## low-density a-InGaZnO4 (ρ = 5.53 g/cm³), O atom (bonded to 4 Zn; 2.97 Å from the defect) at an O vacancy (charge +2; the missing O was bonded to 1 In, 1 Ga and 2 Zn; nearest metals Ga at 2.4 Å, In at 2.5 Å, Zn at 2.5 Å, Zn at 2.8 Å and Ga at 3.2 Å)
HSE06 on r2SCAN geometries results
remark: such values missed their lab check; a learned potential made the glass
NQCC C_Q for ¹⁷O: 2.95 MHz